First-principles data

PBEsol gives Sc2Pt2Ni2ZnIn (P-4m2) (remark: doubtful: the cell and its end members may not have kept one structure) an E_mix (ref. ScPtNiZn and ScPtNiIn, both I-4m2) of 22.50 meV/atom.